DFT-r2SCAN gives Cs2Co2O5 (P-3c1) an energy of formation of -1.31 eV/atom.

DFT-r2SCAN predicts that cubic ScAgRb2F6 (No. 225) has an energy of formation of -3.19 eV/atom.

DFT-PBE gives tetragonal YGeTe (No. 129) an energy of formation of -0.92 eV/atom.

DFT-r2SCAN gives orthorhombic CrV2H6 (No. 71) an energy of formation of -0.21 eV/atom.

r2SCAN+U gives tetragonal CoEu2Si2O7 (No. 113) an energy of formation of -2.97 eV/atom.

DFT-r2SCAN gives orthorhombic NiNbB (No. 63) an energy of formation of -0.59 eV/atom.

r2SCAN+U gives rhombohedral Ni5Te2O12 (No. 148) an energy of formation of -1.13 eV/atom.

HSEsol predicts that KAgS (P63/mmc) has an energy of formation of -0.75 eV/atom.

DFT-PBE gives Sr2LaBiO6 (P21/c) an energy of formation of -2.37 eV/atom.

DFT-PBE predicts that Sr7Se2Cl10 (C2/m) has an energy of formation of -2.41 eV/atom.

r2SCAN+rVV10 predicts that orthorhombic PtNaCsP2 (No. 63) has an energy of formation of -0.64 eV/atom.

r2SCAN+rVV10 predicts that monoclinic PtPb2I6 (No. 12) has an energy of formation of -0.45 eV/atom.